When the Fe₄Ni₅Al₁₀ (120) surface (I4/m, no. 87) (no spin) is calculated with DFT-PBEsol, the surface energy is 2.16 J/m².
We ran r2SCAN+rVV10 on the CuZnBeGaS₄ (120) surface (P222₁, no. 17) (another cut) and found that its surface energy is 0.75 J/m².
We ran DFT (r2SCAN) on the (100) surface of NaLaTi2O6 (Cmcm) and found that its surface energy is 1.14 J/m².
When the NdBe₂BN₃H (101̄3) surface (P6̄2c, no. 190) is calculated with DFT (r2SCAN), the surface energy is 1.13 J/m².
We ran DFT (r2SCAN) on the (110) surface of LiAgZn4Al2O8 (Pm) and found that its surface energy is 0.89 J/m².
When the CdVO₃Cl (100) surface (Pnma, no. 62) is calculated with r2SCAN+rVV10, the surface energy is 0.17 J/m².
When the LiAg₂SbS₄ (110) surface (I4̄, no. 82) is calculated with r2SCAN+rVV10, the surface energy is 0.50 J/m².
We ran r2SCAN+U+rVV10 on the (211) surface of CuReO4 (P-43m) and found that its surface energy is 0.50 J/m².
When the Zr₂Cd₃ (001) surface (I4/mmm, no. 139) is calculated with DFT-PBEsol, the surface energy is 0.95 J/m².
We ran DFT (r2SCAN) on the TlBaSnTaO₆ (111) surface (F4̄3m, no. 216) (remark: may be polar) and found that its surface energy is 1.12 J/m².
When the Zr₅Pt₂In₄ (111) surface (Cmmm, no. 65) is calculated with DFT (r2SCAN), the surface energy is 1.36 J/m².
When the KNbTe₂ (001) surface (P2₁/m, no. 11) is calculated with r2SCAN+rVV10, the surface energy is 0.47 J/m².
When the TlIn₂F₇ (011) surface (Imm2, no. 44) (another cut) is calculated with r2SCAN+rVV10, the surface energy is 0.52 J/m².
We ran DFT (r2SCAN) on the (001) surface of V3Ni9Cu3Ga (P21/m) (no spin) and found that its surface energy is 1.27 J/m².
When the (111) surface of ThCN (C2/m) is calculated with DFT (r2SCAN), the surface energy is 0.86 J/m².
When the Ti₁₆Ru₁₅Sb (311) surface (Fm3̄m, no. 225) is calculated with DFT (r2SCAN), the surface energy is 2.72 J/m².